First-principles data

A Ga atom (bonded to 5 O; 2.60 Å from the defect) at interstitial H (charge -1; as a hydroxyl; nearest metals Ga at 2.6 Å, Ga at 2.6 Å, Zn at 3.1 Å, Zn at 3.1 Å and Zn at 3.2 Å) in amorphous InGaZnO4 quenched at 3 K/ps was studied in r²SCAN (remark: not checked against measurements; a learned potential made the glass; metals trap two of the electrons, and in HSE06 such forms are almost never as stable as charge +1; includes a lasting rearrangement of the glass; without the cell's charged background, about 0.2 eV higher per unit of positive charge; with the core hole its sign may differ), where its initial-state ΔBE(Ga 1s) vs. the Ga mean in the defect-free film equals -0.04 eV and its initial-state ΔBE(Ga 1s) vs. the same atom without the defect equals 0.04 eV.

A Ga atom (neighbours O at 1.80, 1.86 and 1.89 Å; H at 1.62 Å; nearest metal Ga at 2.83 Å; 1.62 Å from the defect) at an O vacancy holding one H (charge -1; as H on metal; the missing O was bonded to 1 In and 2 Ga; nearest metals Ga at 1.9 Å, Ga at 2.0 Å, In at 2.2 Å, In at 3.1 Å and Ga at 3.2 Å) in a-InGaO (In:Ga = 1:1) was studied in r²SCAN (remark: not checked against measurements; a learned potential made the glass; it may ionize in a larger cell; metals trap two of the electrons, and in HSE06 such forms are almost never as stable as charge +1; without the cell's charged background, about 0.2 eV higher per unit of positive charge; with the core hole its sign may differ), where its initial-state ΔBE(Ga 1s) vs. the Ga mean in the defect-free film equals 0.16 eV and its initial-state ΔBE(Ga 1s) vs. the same atom without the defect equals 0.13 eV.

Within r²SCAN, a Ga atom (bonded to 4 O; 3.00 Å from the defect) at interstitial H (charge -1; as H on metal; nearest metals Ga at 1.6 Å, Zn at 1.8 Å, Ga at 3.0 Å, Ga at 3.3 Å and Zn at 3.4 Å) in amorphous In-Ga-Zn oxide (In:Ga:Zn = 1:3:2) (remark: not checked against measurements; a learned potential made the glass; usually not the lowest form at this charge; without the cell's charged background, about 0.2 eV higher per unit of positive charge; with the core hole its sign may differ) is found to have an initial-state ΔBE(Ga 1s) vs. the Ga mean in the defect-free film of 0.05 eV and an initial-state ΔBE(Ga 1s) vs. the same atom without the defect of -0.03 eV.

Within r²SCAN, a Ga atom (neighbours O at 1.87, 1.90, 1.91, 1.96 and 1.99 Å; nearest metal Ga at 2.88 Å) in Ga2O3 in the amorphous state (defect-free, quenched sample 2) (remark: not checked against measurements; a learned potential made the glass) is found to have an initial-state ΔBE(Ga 1s) vs. the Ga mean in the defect-free film of -0.08 eV.

A Ga atom (bonded to 4 O; 3.84 Å from the defect) at an O vacancy holding two H (charge +2; as one H on metal and a hydroxyl; the missing O was bonded to 1 In, 1 Ga and 1 Zn; nearest metals Ga at 1.8 Å, Zn at 2.1 Å, In at 2.1 Å, Ga at 3.0 Å and Zn at 3.6 Å) in amorphous multicomponent oxide with In, Ga and Zn cations in a mole ratio of 2:1:1 was studied in r²SCAN (remark: not checked against measurements; a learned potential made the glass; includes a lasting rearrangement of the glass; without the cell's charged background, about 0.2 eV higher per unit of positive charge; with the core hole its sign may differ), where its initial-state ΔBE(Ga 1s) vs. the Ga mean in the defect-free film equals -0.05 eV and its initial-state ΔBE(Ga 1s) vs. the same atom without the defect equals 0.11 eV.

Within r²SCAN, a Ga atom (bonded to 4 O; 3.86 Å from the defect) at interstitial H (charge -1; as H on metal; nearest metals Zn at 1.8 Å, In at 1.9 Å, Zn at 2.8 Å, Ga at 3.0 Å and Zn at 3.2 Å) in amorphous multicomponent oxide with In, Ga and Zn cations in a mole ratio of 1:2:1 (remark: not checked against measurements; a learned potential made the glass; usually not the lowest form at this charge; includes a lasting rearrangement of the glass; without the cell's charged background, about 0.2 eV higher per unit of positive charge; with the core hole its sign may differ) is found to have an initial-state ΔBE(Ga 1s) vs. the Ga mean in the defect-free film of -0.23 eV and an initial-state ΔBE(Ga 1s) vs. the same atom without the defect of -0.04 eV.

Within r²SCAN, a Ga atom (bonded to 4 O; 2.93 Å from the defect) at interstitial H (charge -1; as a hydroxyl; nearest metals In at 2.6 Å, In at 2.8 Å, Ga at 2.9 Å, Ga at 3.0 Å and Ga at 3.4 Å) in amorphous In-Ga oxide (In:Ga = 1:2) (remark: not checked against measurements; a learned potential made the glass; metals trap two of the electrons, and in HSE06 such forms are almost never as stable as charge +1; without the cell's charged background, about 0.2 eV higher per unit of positive charge; with the core hole its sign may differ) is found to have an initial-state ΔBE(Ga 1s) vs. the Ga mean in the defect-free film of -0.46 eV and an initial-state ΔBE(Ga 1s) vs. the same atom without the defect of -0.22 eV.